WOCl4 over Ru(0001) partly covered by a (2×2) O adlayer of one-quarter monolayer in hcp threefold hollows, coverage 0.99 per nm², reacted: split into WOCl3 (on O and Ru) and Cl (on Ru), 1 W-Cl bond opened by vdW-DF2 (remark: not checked against measurements; other products may be lower) => reactive adsorption energy from the gas (negative if exothermic) -2.14 eV
Ti(0001) with adsorbed MoF6 and no other surface species or termination layer, coverage 0.84 per nm², reacted: split into MoF2 (on Ti) and 4 × F (on Ti), 4 Mo-F bonds opened by vdW-DF2 (remark: the same calculation in r2SCAN+rVV10 missed its lab check; other products may be lower) => reactive adsorption energy from the gas (negative if exothermic) -12.52 eV
acetylacetone (enol) adsorbed on dried amorphous SiO2, with strained, exposed Si and 1.4 free OH per nm², coverage 0.69 per nm², reacted: split into C5H7O2 (on Si) and H (on O), 1 O-H bond opened by r²SCAN+rVV10 (remark: this method missed its lab check; one small patch, and a learned potential made the glass; the surface is metastable, as it has a lower form; other products may be lower) => reactive adsorption energy from the gas (negative if exothermic) -2.64 eV
GaEt3 adsorbed on bare Si0.5Ge0.5(100), with buckled dimers (p(2×2)), coverage 0.82 per nm², reacted: split into GaC4H10 (on Ge) and C2H5 (on Si), 1 Ga-C bond opened by r²SCAN+rVV10 (remark: this method missed its lab check; one random arrangement of the alloy; other products may be lower) => reactive adsorption energy from the gas (negative if exothermic) -2.90 eV